First-principles data

Calculations on YPtPb (P$\bar{6}$2m) with DFT-PBE yield an average volume per atom of 23 Å³/atom.
With r2SCAN+U, we obtain for chromium(II,III) fluoride (Cr$_2$F$_5$) (C2/m) a theoretical E$_{gap}$ of 2.9 eV.
With r2SCAN+U, we obtain for NaCaVF$_5$ (Cc) a ΔE$_f$ of -3.4 eV/atom.
With DFT-r2SCAN, we obtain for SrPb3 (Pm-3m) a total magnetic moment per atom of 0.0 μ_B/atom.
Calculations on Y$_3$Ir$_2$Pt$_2$Ga$_4$ (Immm) with DFT-PBE yield a crystallographic density D$_x$ of 10.44 g/cc, a decomposition energy (negative if stable) of 15 meV per atom, a cohesive energy (E$_{coh}$) of 5.34 eV/atom and a density of states at the Fermi level of 0.52 per eV per atom.
With DFT-PBE, we obtain for ThCoSi (Immm) a total magnetic moment per atom of 0.0 μ_B/atom.
Calculations on CdAlBTe$_4$ (I$\bar{4}$) with HSEsol yield an average volume per atom of 28 Å³/atom.
Calculations on Tl$_2$CoI$_4$ (P2$_1$) with r2SCAN+U yield a theoretical E$_{gap}$ of 2.4 eV.
With r2SCAN+U, we obtain for Rb$_2$CuTi$_2$F$_{12}$ (C2/m) (remark: the magnetic order is undecided) a maximum local moment m$_{max}$ of 0.80 μB, a magnetization of 0.04 T and an energy change from FM to the most stable non-FM ordering of 0.0 meV per magnetic atom.
Calculations on Sc$_2$Ir$_5$GaB$_2$ (P4/mbm) with DFT-r2SCAN yield an average volume per atom of 13 Å³/atom.
Calculations on AlSbO$_2$F$_4$ (P2$_1$/c) with DFT-r2SCAN yield an average volume per atom of 12 Å³/atom.
Calculations on CsCrVF$_6$ (Imma) with r2SCAN+U yield a crystallographic density D$_x$ of 4.09 g/cc and a density of states at the Fermi level of 0.132 per eV per atom.
Calculations on LiMnBi (P4/nmm) with DFT-r2SCAN yield a r2SCAN saturation magnetization μ_0M_s of 0.00 T.
With DFT-r2SCAN, we obtain for CrB-type scandium monosilicide (Cmcm) a total magnetic moment per atom of 0.0 μ_B/atom.
With r2SCAN+U, we obtain for Rb$_2$Co$_2$O$_5$ (R$\bar{3}$m) an average volume per atom of 17 Å³/atom.
With DFT-r2SCAN, we obtain for Ba$_2$SrNb$_2$O$_8$ (P2$_1$) a total magnetic moment per atom of 0.0 μ_B/atom.